First-principles data

DD-PBE0 on r2SCAN geometries predicts that an extra Ir atom in amorphous hydrogenated SiC (SiC:H) containing 42% H (mean of per-cell minimum-energy sites) (remark: not checked against measurements; the glass is a bond-switching model; charge or spin leaves the guest in some cells) has an ε(0/+1) − E$_{v}$ of 1.35 eV and an ε(-1/0) − E$_{v}$ of 2.08 eV.
HSE gives W on Ga's site in GaAlSb2 [P-4m2] (an ordered alloy) (remark: spin-orbit coupling matters here, and is left out; less sure for a partly filled d or f shell) an ε(0/+1) − E$_{v}$ of 0.63 eV and an E$_{c}$ − ε(0/+1) of 0.46 eV.
DD-r2SCAN gives Ba on Hf's site next to Sr on Hf's site in monoclinic HfO2 [P21/c] (in its lowest form at each charge) (remark: the pair may not be bound; its two charges lie on unlike sites or axes; not checked against measurements) an ε(-4/-2) − E$_{v}$ of 2.55 eV, a pressure coefficient of ε(-2/-4) − E$_{V}$ of -29 meV/GPa and a d[E$_{C}$ − ε(-2/-4)]/dP of 37 meV/GPa.
r²SCAN predicts that Al on Si's site next to C on Si's site in alpha-quartz SiO2 [P3221] (in its lowest form at each charge) (remark: not checked against measurements) has an ε(0/+1) − E$_{v}$ of 0.03 eV, a pressure coefficient of ε(+1/0) − E$_{V}$ of 8 meV/GPa and a d[E$_{C}$ − ε(+1/0)]/dP of 85 meV/GPa.
HISS predicts that Se on As's site next to a vacancy of As in zinc-blende GaAs [F-43m] (net spin 1 μB at charge -1 and 0 μB at charge -2, in a metastable form at charge -1) (remark: one charge is never the lowest (negative U); the same atoms are lower as another defect; it has rearranged away from the named sites; this method missed its lab check) has an ε(-2/-1) − E$_{v}$ of 0.69 eV and an E$_{c}$ − ε(-2/-1) of 1.02 eV.
HSE gives interstitial W in Ga7AlAs8 [F-43m] (an ordered alloy) (remark: a lower state may be missing; spin-orbit coupling matters here, and is left out; less sure for a partly filled d or f shell; this method missed its lab check) an ε(+1/+2) − E$_{v}$ of 0.44 eV, an E$_{c}$ − ε(+1/+2) of 1.04 eV, an ε(0/+1) − E$_{v}$ of 0.91 eV and an E$_{c}$ − ε(0/+1) of 0.57 eV.
r2SCAN+rVV10 gives As on Se's site in free-standing monolayer PdSe2 (pentagonal) (remark: such values missed their lab check) an ε(0/+1) − E$_{v}$ of -0.18 eV, an E$_{c}$ − ε(0/+1) of 1.79 eV, a position of the +1/0 defect transition level relative to E$_{vac}$ of -5.79 eV, an ε(-1/0) − E$_{v}$ of 1.03 eV, an E$_{c}$ − ε(-1/0) of 0.58 eV and a position of the 0/-1 defect transition level relative to E$_{vac}$ of -4.58 eV.
G0W0 from r2SCAN + r2SCAN relaxation energies predicts that a $\mathrm{Ag_{i}}$ center in LiNbO3-type lithium metatantalate (remark: a lower state may be missing; less sure for a partly filled d or f shell; an unsure finite-size correction; the carriers may be the host's own; a charge may not be stable; the host's gap is unsure; the guest may have taken a host atom's site; not converged with the cell's size; not checked against measurements) has an ε(+4/+5) − E$_{v}$ of 0.79 eV.
r²SCAN predicts that the $\mathrm{Zn_{Al}}$-$\mathrm{V_{Al}}$ associate in AlN (aluminium nitride) (M$_{tot}$ = 3 μ_B at q = -1, M$_{tot}$ = 2 μ_B at q = -2) (remark: the spin is unsure; the pair isn't bound at some charges; this method missed its lab check) has an ε(-2/-1) − E$_{v}$ of 1.81 eV and an E$_{c}$ − ε(-2/-1) of 3.09 eV.
rev-vdW-DF2 gives Mn_Mo–H_ad complex in free-standing monolayer 2H-MoTe$_{2}$ (remark: the same atoms are lower as another defect; its spin or shape changed in this method; such values missed their lab check) an ε(0/+1) − E$_{v}$ of 0.19 eV, an E$_{c}$ − ε(0/+1) of 0.92 eV, a position of the +1/0 defect transition level relative to E$_{vac}$ of -4.89 eV, an ε(-1/0) − E$_{v}$ of 0.79 eV, an E$_{c}$ − ε(-1/0) of 0.32 eV and a position of the 0/-1 defect transition level relative to E$_{vac}$ of -4.29 eV.
HSE gives Li on C's site in Si2CN4 [Aea2] (remark: the host's gap may be too narrow) an ε(+2/+3) − E$_{v}$ of 1.31 eV, an E$_{c}$ − ε(+2/+3) of 4.48 eV, an ε(+1/+2) − E$_{v}$ of 2.11 eV, an E$_{c}$ − ε(+1/+2) of 3.67 eV, an ε(0/+1) − E$_{v}$ of 3.16 eV and an E$_{c}$ − ε(0/+1) of 2.62 eV.
HSE gives interstitial Cr in Ge4SeS3 [P-1] (an ordered alloy) (remark: a lower state may be missing; a less sure level; less sure for a partly filled d or f shell; this method missed its lab check) an ε(+1/+2) − E$_{v}$ of 0.59 eV, an E$_{c}$ − ε(+1/+2) of 1.04 eV, an ε(0/+1) − E$_{v}$ of 1.21 eV and an E$_{c}$ − ε(0/+1) of 0.43 eV.
DD-RSH-CAM gives a $\mathrm{Li_{B}}$ center in BN (boron nitride) [F$\bar{4}$3m] an ε(0/+1) − E$_{v}$ of 0.91 eV, an E$_{c}$ − ε(0/+1) of 5.63 eV, an ε(-1/0) − E$_{v}$ of 1.44 eV, an E$_{c}$ − ε(-1/0) of 5.10 eV, an ε(-2/-1) − E$_{v}$ of 2.17 eV and an E$_{c}$ − ε(-2/-1) of 4.37 eV.
HISS predicts that a $\mathrm{Ir_{Ga}}$ center in GaP (gallium(III) phosphide) (spin magnetic moments of 0 and 1 μB in charge states 0 and -1, respectively, metastable in charge state -1) (remark: the spin is unsure; this method missed its lab check) has an ε(-1/0) − E$_{v}$ of 1.40 eV and an E$_{c}$ − ε(-1/0) of 1.15 eV.
r²SCAN predicts that the $\mathrm{Sc_{Ga}}$-$\mathrm{V_{N}}$ associate in GaN (gallium(III) nitride) (ground-state configuration in each charge state) (remark: the spin is unsure; one charge would lose its carrier to a band; not checked against measurements) has an ε(-1/0) − E$_{v}$ of 2.50 eV, a pressure coefficient of ε(0/-1) − E$_{V}$ of 6 meV/GPa and a d[E$_{C}$ − ε(0/-1)]/dP of 30 meV/GPa.
HSEsol predicts that a $\mathrm{Re_{Zn}}$ center in ZnO (zinc(II) oxide) (ground-state configuration in each charge state) (remark: not checked against measurements) has an ε(+2/+3) − E$_{v}$ of 1.93 eV, a pressure coefficient of ε(+3/+2) − E$_{V}$ of -35 meV/GPa and a d[E$_{C}$ − ε(+3/+2)]/dP of 49 meV/GPa.
HISS predicts that Sr on Zr's site in monoclinic ZrO2 [P21/c] (net spin 1 μB at charge -1 and 0 μB at charge -2) (remark: one charge is never the lowest (negative U); this method missed its lab check) has an ε(-2/-1) − E$_{v}$ of 1.54 eV and an E$_{c}$ − ε(-2/-1) of 4.60 eV.
HSE06 on r2SCAN geometries predicts that a single Ti atom inserted into an amorphous SiCN:H network with 39 at.% H (mean of per-cell minimum-energy sites) (remark: not checked against measurements; the glass is a bond-switching model; this method may prefer other sites) has an ε(+2/+3) − E$_{v}$ of 0.17 eV and an ε(+1/+2) − E$_{v}$ of 1.05 eV.
r²SCAN gives a $\mathrm{Rh_{Sn}}$ center in tetragonal rutile stannic oxide (ground-state configuration in each charge state) (remark: not checked against measurements) an ε(0/+1) − E$_{v}$ of 0.49 eV, a pressure coefficient of ε(+1/0) − E$_{V}$ of 5 meV/GPa and a d[E$_{C}$ − ε(+1/0)]/dP of 48 meV/GPa.
dielectric-dependent range-separated hybrid r2SCAN gives Nb on W's site beside C on Se's site in free-standing monolayer 2H-WSe2 (remark: a charge is only barely stable; such values missed their lab check) an ε(-2/-1) − E$_{v}$ of 2.44 eV, an E$_{c}$ − ε(-2/-1) of 0.14 eV and a position of the -1/-2 defect transition level relative to E$_{vac}$ of -3.33 eV.
HSE gives a $\mathrm{Cl_{C}}$ center in C (carbon) [Fd$\bar{3}$m] (M$_{tot}$ = 3 μ_B at q = 0, M$_{tot}$ = 2 μ_B at q = -1) (remark: the spin is unsure) an ε(-1/0) − E$_{v}$ of 3.97 eV and an E$_{c}$ − ε(-1/0) of 1.32 eV.
HISS predicts that a $\mathrm{Hf_{Ge}}$ center in hexagonal germanium oxide (M$_{tot}$ = 1 μ_B at q = +1, M$_{tot}$ = 0 μ_B at q = 0) (remark: this method missed its lab check) has an ε(0/+1) − E$_{v}$ of 0.81 eV and an E$_{c}$ − ε(0/+1) of 6.10 eV.
HISS gives the $\mathrm{Bi_{Si}}$-$\mathrm{Bi_{Si}}$ associate in Si (elemental silicon) (M$_{tot}$ = 1 μ_B at q = +1, M$_{tot}$ = 0 μ_B at q = 0) (remark: one charge is never the lowest (negative U); it has rearranged away from the named sites; the pair isn't bound at some charges; this method missed its lab check) an ε(0/+1) − E$_{v}$ of 1.09 eV and an E$_{c}$ − ε(0/+1) of 0.33 eV.
r2SCAN with HSE06 band edges predicts that a $\mathrm{Au_{i}}$ center in zircon (ZrSiO$_{4}$) (remark: a lower state may be missing; spin-orbit coupling matters here, and is left out; less sure for a partly filled d or f shell; a charge may not be stable; the carriers may be the host's own; an unsure finite-size correction; the host's gap may be too narrow) has an ε(+3/+4) − E$_{v}$ of 0.14 eV and an E$_{c}$ − ε(+3/+4) of 6.31 eV.
DD-RSH-CAM gives a $\mathrm{P_{Se}}$ center in ordered GeSe$_{0.75}$S$_{0.25}$ [P$\bar{1}$] (chemically ordered alloy, 2i site, 3 Ge neighbors, mean bond length 2.56 Å) (remark: a charge may not be stable; this method missed its lab check) an ε(-1/+1) − E$_{v}$ of 0.06 eV and an E$_{c}$ − ε(-1/+1) of 1.35 eV.
r²SCAN predicts that a $\mathrm{Cd_{Ge}}$ center in Ge (germanium) (ground-state configuration in each charge state) has an ε(-2/-1) − E$_{v}$ of 0.16 eV, a pressure coefficient of ε(-1/-2) − E$_{V}$ of 9 meV/GPa and a d[E$_{C}$ − ε(-1/-2)]/dP of 38 meV/GPa. Measurements on Ge (Fd-3m) find a defect level above the valence band of 0.05 eV (for Cd, double acceptor, first level).
G0W0 from r2SCAN + r2SCAN relaxation energies predicts that a $\mathrm{Ir_{Ti}}$ center in tetragonal lead titanium oxide [P4mm] (remark: spin-orbit coupling matters here, and is left out; less sure for a partly filled d or f shell; the host's gap is unsure; a doubtful quasiparticle; not converged with the cell's size; not checked against measurements) has an ε(-1/0) − E$_{v}$ of 1.56 eV.
G0W0 from r2SCAN + r2SCAN relaxation energies predicts that a $\mathrm{Au_{Ti}}$ center in tetragonal barium titanium oxide (remark: the perfect host is probably unstable at 0 K; spin-orbit coupling matters here, and is left out; less sure for a partly filled d or f shell; the host's gap is unsure; not converged with the cell's size; not checked against measurements) has an ε(-1/+1) − E$_{v}$ of 1.07 eV, an ε(-2/-1) − E$_{v}$ of 2.11 eV and an ε(-3/-2) − E$_{v}$ of 2.63 eV.
r2SCAN with HSE06 band edges gives Ge on Al's site in luzonite Ga3AlAs4 [P-43m] (an ordered alloy) (remark: this method missed its lab check) an ε(0/+1) − E$_{v}$ of 1.62 eV and an E$_{c}$ − ε(0/+1) of 0.05 eV.
r²SCAN gives the $\mathrm{N_{O}}$-$\mathrm{Sn_{In}}$ associate in InGaZnO$_{4}$ (indium gallium zinc oxide) [P2/m] (with cation ordering, the In site having 6 O at 2.19 Å on average and the O site 1 Ga + 3 In at 2.15 Å on average, spin moment 1 μB at charge +1 and 0 μB at charge 0) (remark: the pair isn't bound at some charges; this method missed its lab check) an ε(0/+1) − E$_{v}$ of 0.14 eV and an E$_{c}$ − ε(0/+1) of 1.65 eV.
r2SCAN+rVV10 predicts that S site substituted by CO in free-standing 2D 1T-SnS$_{2}$ (remark: such values missed their lab check) has an ε(0/+1) − E$_{v}$ of 0.93 eV, an E$_{c}$ − ε(0/+1) of 1.02 eV, a position of the +1/0 defect transition level relative to E$_{vac}$ of -6.18 eV, an ε(-1/0) − E$_{v}$ of 2.11 eV, an E$_{c}$ − ε(-1/0) of -0.15 eV and a position of the 0/-1 defect transition level relative to E$_{vac}$ of -5.01 eV.
HSE predicts that a $\mathrm{Au_{Al}}$ center in ordered Sc$_{0.125}$Al$_{0.875}$N [Cm] (ordered alloy, Wyckoff position 2a, coordinated by 4 N at an average distance of 1.91 Å) (remark: spin-orbit coupling matters here, and is left out; less sure for a partly filled d or f shell; the host's gap may be too narrow) has an ε(0/+1) − E$_{v}$ of 1.17 eV, an E$_{c}$ − ε(0/+1) of 4.18 eV, an ε(-1/0) − E$_{v}$ of 1.91 eV, an E$_{c}$ − ε(-1/0) of 3.43 eV, an ε(-2/-1) − E$_{v}$ of 2.48 eV and an E$_{c}$ − ε(-2/-1) of 2.87 eV.